First-principles data

Task: estimate the hybrid DFT (HSE06) result for a defect pair of a Zr-on-Al substitution and a Mg-on-Al substitution in wurtzite AlN in P6_3mc, No. 186 (charge -1, spin 1/2, about Cs symmetry, nucleus: Zr with 5 N at 1.99 to 2.73 Å, part of the defect and with the most spin) (remark: hardly checked against measurements for such a metal; much of the isotropic part may be the PAW potential's error; the isotropic part is numerically unsure by about 3 MHz; the orbital term is left out, and may be large; the isotropic part lacks core polarization).
Answer: principal ⁹¹Zr hyperfine value (smallest in size) 72.0 MHz, principal ⁹¹Zr hyperfine value (middle in size) 74.0 MHz and principal ⁹¹Zr hyperfine value (largest in size) 130 MHz

Q: What does PBEsol ΔSCF on r2SCAN geometries give for a defect pair of a vacancy on the As sublattice and a Mg-on-Ga substitution in ZB GaAs (charge +2, atom: Ga with 3 As at 2.39 to 2.40 Å, 3.0 Å from the defect) (remark: such values missed their lab check, which had only other elements; one k-point can split like atoms by about 0.3 eV; less sure, as charge may have moved towards the hole)?
A: The core-level Ga 2p binding-energy shift (relative to the perfect crystal) is 0.83 eV.

Q: What does DFT-PBEsol give for substitution of Si by Co at the coherent interface formed by C54 TiSi2(001) and the O-terminated (0001) surface of α-quartz SiO2 (one solute atom per 0.59 nm², matched at 1:1 surface cells, rotated by 0.1°, SiO2 strained by -2.9% and -3.4%, with a the shortest axis and c the longest) (remark: the same calculation in r2SCAN missed its lab check; an idealized interface, with no sites tried inside the SiO2; may depend strongly on the coverage; the conductor would break within itself first; the fracture surfaces are metastable; the bare oxygen-rich face may have a lower form)?
A: The Rice-Wang change in the work of separation per solute atom (negative if embrittling) (solute on the TiSi2 fracture surface) is -0.50 eV.

Task: estimate the PBEsol ΔSCF on r2SCAN+rVV10 geometries result for a Si atom (bonded to 2 H and N, and to 2 O of the surface) of intact adsorbed SiH3(NEt2) on hydroxylated monoclinic HfO2(-111) surface (2.3 terminal OH/nm², 2.3 bridging OH/nm²) (areal coverage of 0.76 per square nanometer) (remark: its lab check passed, but had no case like this).
Answer: core-level Si 2p3/2 binding energy (from the vacuum level of the adsorbate-free surface, calibrated to one measured line) 106.08 eV